Computed values

Crystal	Space group	System	Functional	Result
MgZnSe₂	P4̄m2	Mo substituting for Mg (Mo_Mg), alloy with ordered site occupancies	HSE06 hybrid DFT	closest molybdenum–selenium distance, charge state +2 2.42 Å; Mo dopant offset from the lattice site at q = +2 0.01 Å; closest molybdenum–selenium distance, charge state 0 2.57 Å; Mo dopant offset from the lattice site at q = 0 0.02 Å; closest molybdenum–selenium distance, charge state -1 2.60 Å; Mo dopant offset from the lattice site at q = -1 0.11 Å
sphalerite ZnSe	-	Mo substituting for Zn (Mo_Zn)	DD-RSH-CAM	closest molybdenum–selenium distance, charge state +2 2.43 Å; Mo dopant offset from the lattice site at q = +2 0.07 Å; closest molybdenum–selenium distance, charge state +1 2.47 Å; Mo dopant offset from the lattice site at q = +1 0.13 Å; closest molybdenum–selenium distance, charge state -1 2.56 Å; Mo dopant offset from the lattice site at q = -1 0.20 Å